Simulation summary

We ran LDA on Hf2TaRu (P4/mmm) and found that its density of states within about 0.2 eV of the Fermi level is 0.883 states/eV per atom and its mean Fermi velocity is 4.279 10⁵ m/s.
When CaTiGe2O7 (C2) (+1% biaxial strain in the (001) plane) is calculated with HSE06, the calculated band gap is 4.9 eV.